First-principles data

r²SCAN predicts that Na₂Tl₂PtO₆ in C2/m has an electron DOS effective mass of 0.56 mₑ, an effective density of states in the conduction band at 300 K of 1.1e+19 cm^-3, a gap to the next-higher conduction band of 1.90 eV, an effective hole mass of 2.6 mₑ, an effective hole mass for density of states calculations of 8.7 mₑ and an effective DOS N_v (T = 300 K) of 6.4e+20 cm^-3. r²SCAN predicts that La₃AgAl₃Ge₂ in P6̄2m has an imaginary part of the interband dielectric function at 3 eV of 17 and an imaginary part of the interband dielectric function at 5 eV of 7.0. r²SCAN gives ordered Hf₀.₅Ti₀.₅Pd in P4/mmm a DOS at the Fermi level of 0.68 per eV per atom. r²SCAN gives NaCaHoH6 in P-6 an average electron effective mass of 1.00 mₑ. r²SCAN predicts that Rh₄IrCu in C2/m has an average Bader charge of Rh of -0.02 e, an average Bader charge of Ir of -0.15 e and an average Bader charge of Cu of 0.22 e. r²SCAN predicts that ordered Zr₀.₅Ti₁.₅Se₃ in R3̄ has a logarithmic derivative of the magnetic moment with respect to volume of 4.63 and a bulk modulus under hydrostatic loading of 57.1 GPa. r²SCAN predicts that Y₂MnNiGe₄ in Amm2 has a number of electrons in occupied 4d states per Y atom of 2.1, an Y 4d-band center vs. E_F (occupied states) of -2.78 eV, a number of electrons in occupied 3d states per Mn atom of 5.7, a Mn 3d-band center vs. E_F (occupied states) of -2.95 eV, a number of electrons in occupied 3d states per Ni atom of 8.9 and a Ni 3d-band center vs. E_F (occupied states) of -2.42 eV. r²SCAN predicts that Sr2CdWO6 in P21/c has a calculated direct-gap volume deformation potential a_V of 1.00 eV and a bulk modulus under hydrostatic loading of 137 GPa. r²SCAN+U gives lithium nickel oxide in P2₁/c a net magnetic moment μ of 0.00 Bohr magnetons per atom. r²SCAN+rVV10 gives Y₂Bi in P4/nmm an imaginary part of the interband dielectric function at 0.5 eV of 15, an imaginary part of the interband dielectric function at 0.75 eV of 21, an imaginary part of the interband dielectric function at 1 eV of 20, an imaginary part of the interband dielectric function at 1.25 eV of 17, an imaginary part of the interband dielectric function at 1.5 eV of 15 and an imaginary part of the interband dielectric function at 2 eV of 10. r²SCAN predicts that Rh₂Pd₂Pt in Cmcm has a DOS at the Fermi level of 1.50 per eV per atom. r²SCAN predicts that Co₂Ni in Pnma has a cell volume per atom of 10.7 Å³/atom. r²SCAN + spin-orbit coupling predicts that P2O3 in P21/c has a magnitude of the valence-band spin splitting of 0.00 meV, a k-linear spin-splitting coefficient of the valence band of 0.00 eV Å, a spin-orbit-induced spin splitting in the conduction band of 0.00 meV and a k-linear conduction-band spin-splitting coefficient of 0.00 eV Å. r²SCAN+rVV10 gives C₇H₉N₃O₂ in P1̄ an average electron effective mass of 3.00 mₑ. r²SCAN+U shifted to the HSE06 gap predicts that SnNbMoO₆ in P4₂nm has a static index of refraction (electronic only) of 2.33, an optical dielectric constant of 5.45, a RI at 589 nm of 2.54, a birefringence in the long-wavelength limit of 0.125, a birefringence (λ = 589 nm) of 0.157 and a direct absorption onset at α = 1 μm⁻¹ of 1.70 eV. r²SCAN gives Sc₄Ni₃Rh in Pmmm an energy width ΔE of the hyperbolic window of 0.00 eV and an avg. Im ε_inter for λ from 800 to 2500 nm of 22. r²SCAN+rVV10 shifted to the HSE06 gap predicts that Rb₃Ce₂HoS₆ in C2/m has a n(589 nm, E ⊥ ab) of 1.99, an index of refraction along b at a wavelength of 589 nm of 2.09 and an index of refraction for a-polarized light (589 nm) of 2.09. r²SCAN predicts that ScOsB2 in Pnma has a formation energy of -0.74 eV atom⁻¹. r²SCAN predicts that the Mössbauer signal from 193Ir nuclei in La₆RhIr in P3̄1c has an iridium isomer shift referenced to metallic iridium of 3.91 mm/s. r²SCAN+rVV10 predicts that BaCaPCl in R3m has an electron effective mass in the ab plane of 0.50 mₑ and an electron effective mass along [001] of 0.51 mₑ. r²SCAN predicts that Sr₅Al₅Ge in P6̄m2 has a bulk modulus of 39 GPa. r²SCAN+rVV10 predicts that FrAsCl6 in C2/c has an average electron effective mass of 1.90 mₑ. r²SCAN predicts that Sr₂PdH₆ in I4/mmm has a C_abs/V of a small sphere in water (400–700 nm) of 42 μm²/μm³ and a C_abs/V of a small sphere in water (700–1350 nm) of 4.6 μm²/μm³. r²SCAN predicts that CuNbO3 in R-3 has a hydrostatic pressure coefficient of the energy gap of -8.9 meV/GPa, a calculated derivative of the band gap with respect to ln V of 0.96 eV, a calculated direct-gap volume deformation potential a_V of 0.95 eV and a bulk modulus under hydrostatic loading of 108 GPa.